HfZrO₄ (hafnium zirconium oxide) in #7, interstitial cobalt (Coᵢ), chemically ordered alloy, most stable configuration on the diffusion path; DFT-HSE06 (remark: a rival form or path lies close; not checked against measurements); relaxation volume ΔV_rel of the 0 charge state 8.8 Å3
rutile SnO₂, hydrogen–indium defect pair (Hᵢ–In_Sn), ground-state structure at each charge state q; HSEsol (remark: not checked against measurements); relaxation volume ΔV_rel of the 0 charge state 5.7 Å3; slope of the defect formation energy versus biaxial strain in the (001) plane (tensile positive) for charge state 0 -100 meV/%; strain sensitivity of the defect formation energy under [100] uniaxial tensile stress, signed minimum over orientations (q = 0) -47 meV/%; highest slope of formation energy vs. tensile strain among defect orientations, uniaxial stress along [100], charge 0 8 meV/%
zinc-blende InP in F-43m, interstitial Sn, in the lowest form on its migration path; DFT-HSE06 (remark: a rival form or path lies close; the same calculation in r2SCAN missed its lab check); charge-state +2 relaxation volume, Fermi level pinned to the valence band edge 35.6 Å3; relaxation volume for q = +2, E_F at the CBM 64.0 Å3
4H-SiC, interstitial antimony (Sbᵢ), lowest-energy state along the hop path; DFT-PBEsol (remark: a rival form or path lies close; not checked against measurements); charge-state +3 relaxation volume, Fermi level pinned to the valence band edge 21.2 Å3; relaxation volume for q = +3, E_F at the CBM 21.7 Å3
Ag in Fm-3m, As on Ag's site at the intrinsic stacking fault on (111); r2SCAN (VASP); defect relaxation volume away from the fault, in the bulk-like region 2.2 Å3
Ta in #229, nickel-vacancy complex (VTa–NiTa), lowest-energy state along the hop path; DFT-r2SCAN (remark: the same calculation in PBEsol missed its lab check); Ω_rel -16.0 Å3
theta-Al₂O₃, interstitial copper (Cuᵢ), lowest-energy state along the hop path; DFT-PBEsol (remark: not checked against measurements); charge-state +1 relaxation volume, Fermi level pinned to the valence band edge 12.1 Å3; relaxation volume for q = +1, E_F at the CBM 19.3 Å3
Rh in #225, substitutional cobalt dopant (CoRh); DFT-r2SCAN (remark: the same calculation in PBEsol missed its lab check); Ω_rel -1.8 Å3; slope of the defect formation energy versus biaxial strain in the (111) plane (tensile positive) 47 meV/%; strain coefficient of the formation energy for uniaxial stress along [100], tension positive 12 meV/%
zinc-blende CdTe in F-43m, interstitial H, in its lowest form at each charge; DFT-r2SCAN (remark: not checked against measurements); charge-state -1 relaxation volume, Fermi level pinned to the valence band edge -0.9 Å3; relaxation volume for q = -1, E_F at the CBM -13.7 Å3; min. slope of formation energy vs. (001) biaxial tensile strain across orientational variants of the defect, q = -1, E_F = VBM -1 meV/%; upper bound over defect orientations of the formation energy change per unit tensile biaxial strain in the (001) plane, charge -1, Fermi level at VBM 7 meV/%; minimum ∂E_form/∂ε over orientations, uniaxial tension along [110] with lateral relaxation, charge state -1, Fermi level at E_v -11 meV/%; max. dE_f/dε over orientations (uniaxial stress ∥ [110], tensile ε > 0, q = -1, E_F = E_VBM) 18 meV/%
zincblende SiGe in #216, substitutional palladium impurity at the silicon site (PdSi), alloy with ordered site occupancies, energetically preferred defect structure taken separately for each charge; DFT-r2SCAN (remark: the same atoms are lower as another defect; the spin is unsure; not checked against measurements); relaxation volume ΔV_rel of the 0 charge state 0.8 Å3; lower bound over defect orientations of the formation energy change per unit tensile biaxial strain in the (001) plane, defect charge 0 -79 meV/%; largest (most positive or least negative) strain derivative of the formation energy among defect orientations, (001) biaxial tension, q = 0 142 meV/%; strain sensitivity of the defect formation energy under [110] uniaxial tensile stress, signed minimum over orientations (q = 0) -38 meV/%; highest slope of formation energy vs. tensile strain among defect orientations, uniaxial stress along [110], charge 0 69 meV/%
2H-AlN, vacancy–carbon defect pair (VN–CN), lowest-energy state along the hop path; DFT-HSE06 (remark: a rival form or path lies close; not checked against measurements); charge-state +2 relaxation volume, Fermi level pinned to the valence band edge 11.6 Å3; relaxation volume for q = +2, E_F at the CBM 25.6 Å3
intermetallic Ni₂Al₃ in #164, one O atom captured by the Ni monovacancy, O coordinated by 4 Al; DFT-r2SCAN (remark: rough, from a coarse k-mesh); Ω_rel 0.0 Å3
Mo in #229, chlorine diffusing interstitially, highest saddle point along the three-dimensional migration path, Cl with 5 Mo in its first coordination shell; DFT-r2SCAN (remark: rough, from a coarse k-mesh); Ω_rel 19.7 Å3
C in #227, gallium-vacancy complex (VC–GaC), lowest-energy state along the hop path; DFT-PBEsol (remark: depends on the cell's size; the same calculation in r2SCAN missed its lab check); charge-state -2 relaxation volume, Fermi level pinned to the valence band edge 5.7 Å3; relaxation volume for q = -2, E_F at the CBM 4.1 Å3
TiSi2 in Cmcm, Pt on Si's site, the 4c Si site whose nearest neighbor is Si at 2.38 Å; DFT-r2SCAN; relaxation volume in a 216-site supercell 6.7 Å3; nearest defect atom–Si distance 2.34 angstrom; Bader charge on the Pt point-defect atom -1.85 e
monoclinic HfO₂ in #14, oxygen–silicon defect pair (Oᵢ–Si_Hf), ground-state structure at each charge state q; DD-r2SCAN (remark: not checked against measurements); charge-state +1 relaxation volume, Fermi level pinned to the valence band edge 0.0 Å3; relaxation volume for q = +1, E_F at the CBM 1.3 Å3
NiSi (nickel silicide) in #62, substitutional phosphorus impurity at the nickel site (PNi); DFT-r2SCAN; relaxation volume in a 192-site supercell 8.2 Å3; nearest defect atom–Si distance 2.26 angstrom; distance of the P defect atom from the centre of its site 0.41 angstrom; Bader charge on the P point-defect atom -1.41 e
W in Im-3m, W vacancy at the coherent twin boundary on (112); DFT-r2SCAN; defect relaxation volume away from the fault, in the bulk-like region -5.6 Å3
MgO in Fm-3m, Y on Mg's site, in its lowest form at each charge; DFT-HSE06 (remark: not checked against measurements); charge-state +1 relaxation volume, Fermi level pinned to the valence band edge 12.5 Å3; relaxation volume for q = +1, E_F at the CBM 22.9 Å3; rate of change of the formation energy with equibiaxial tensile strain in (001), charge +1, Fermi level at the top of the valence band -178 meV/%; ∂E_form/∂ε for [110] uniaxial loading with free lateral relaxation, tensile strain positive, charge +1, Fermi energy at the VBM -85 meV/%
wurtzite GaN in P63mc, Tc on Ga's site, in its lowest form at each charge; DD-r2SCAN (remark: not checked against measurements); charge-state +2 relaxation volume, Fermi level pinned to the valence band edge 4.7 Å3; relaxation volume for q = +2, E_F at the CBM 16.7 Å3; rate of change of the formation energy with equibiaxial tensile strain in (001), charge +2, Fermi level at the top of the valence band -171 meV/%; ∂E_form/∂ε for [100] uniaxial loading with free lateral relaxation, tensile strain positive, charge +2, Fermi energy at the VBM -58 meV/%
hafnon (HfSiO₄), hydrogen–boron defect pair (Hᵢ–B_Si), ground-state structure at each charge state q; DFT-r2SCAN (remark: not checked against measurements); charge-state +1 relaxation volume, Fermi level pinned to the valence band edge -4.3 Å3; relaxation volume for q = +1, E_F at the CBM -0.3 Å3
CuAu-I ordered GaInAs₂, substitutional ruthenium impurity at the gallium site (RuGa), alloy with ordered site occupancies, energetically preferred defect structure taken separately for each charge; DD-r2SCAN (remark: not checked against measurements); relaxation volume ΔV_rel of the 0 charge state -4.0 Å3; slope of the defect formation energy versus biaxial strain in the (001) plane (tensile positive) for charge state 0 -14 meV/%; min ∂E_form/∂ε for uniaxial stress along tetragonal [100], tension positive, minimum taken over orientations, charge state q = 0 -40 meV/%; formation energy change per unit tensile strain under uniaxial stress along [100] (tetragonal axes), highest value over orientations, q = 0 26 meV/%
fcc Cu, pair made of a monovacancy and a substitutional vanadium dopant, lowest-energy state along the hop path; DFT-PBEsol (remark: this method missed its lab check); Ω_rel -1.2 Å3
TiN (titanium nitride) in #225, fluorine diffusing interstitially, highest-energy transition state of 3D migration, F with 4 Ti and 2 N neighbors, host N off-site; DFT-r2SCAN (remark: rough, from a coarse k-mesh); Ω_rel 15.1 Å3
wurtzite ZnO in P63mc, Li on Zn's site next to a vacancy of O, in its lowest form at each charge; DD-r2SCAN (remark: not checked against measurements); charge-state +1 relaxation volume, Fermi level pinned to the valence band edge 7.7 Å3; relaxation volume for q = +1, E_F at the CBM 10.2 Å3; rate of change of the formation energy with equibiaxial tensile strain in (001), charge +1, Fermi level at the top of the valence band -110 meV/%; minimum ∂E_form/∂ε over orientations, uniaxial tension along [100] with lateral relaxation, charge state +1, Fermi level at E_v -34 meV/%; max. dE_f/dε over orientations (uniaxial stress ∥ [100], tensile ε > 0, q = +1, E_F = E_VBM) -23 meV/%
wurtzite BeO in #186, interstitial arsenic (Asᵢ), lowest-energy state along the hop path; DFT-HSE06 (remark: a rival form or path lies close; not checked against measurements); charge-state -1 relaxation volume, Fermi level pinned to the valence band edge 28.2 Å3; relaxation volume for q = -1, E_F at the CBM 20.2 Å3
Al in #225, manganese-vacancy complex (VAl–MnAl), lowest-energy state along the hop path; DFT-r2SCAN (remark: a rival form or path lies close; the same calculation in PBEsol missed its lab check); Ω_rel -8.1 Å3
cuprite Cu₂O, interstitial tin (Snᵢ), lowest-energy state along the hop path; DFT-r2SCAN (remark: a rival form or path lies close; not checked against measurements); charge-state +2 relaxation volume, Fermi level pinned to the valence band edge 21.0 Å3; relaxation volume for q = +2, E_F at the CBM 26.9 Å3
InGaZnO₄ (indium gallium zinc oxide) in #10, zinc–oxygen divacancy (VZn–VO), cation-ordered supercell, global-minimum configuration found per charge state; DD-r2SCAN (remark: not checked against measurements); relaxation volume ΔV_rel of the 0 charge state -0.1 Å3; slope of the defect formation energy versus biaxial strain in the (001) plane (tensile positive) for charge state 0 -114 meV/%; dE_f/dε (uniaxial stress ∥ [100], tensile ε > 0, q = 0) -74 meV/%
Ni2Si in Pnma, interstitial H, another low site, H next to 3 Ni and 2 Si, 1.58 Å from the nearest ideal Ni site; DFT-r2SCAN (remark: rough, from a coarse k-mesh); Ω_rel 3.5 Å3
monoclinic ZrO₂, interstitial carbon (Cᵢ), ground-state structure at each charge state q; DFT-HSE06 (remark: not checked against measurements); charge-state +2 relaxation volume, Fermi level pinned to the valence band edge 5.9 Å3; relaxation volume for q = +2, E_F at the CBM 4.7 Å3; rate of change of the formation energy with equibiaxial tensile strain in (001), charge +2, Fermi level at the top of the valence band -104 meV/%; ∂E_form/∂ε for [100] uniaxial loading with free lateral relaxation, tensile strain positive, charge +2, Fermi energy at the VBM 7 meV/%
TiSi (titanium silicide) in #62, interstitial hydrogen (Hᵢ); DFT-r2SCAN; relaxation volume in a 192-site supercell 1.0 Å3; nearest defect atom–Ti distance 1.96 angstrom; Bader charge on the H point-defect atom -0.55 e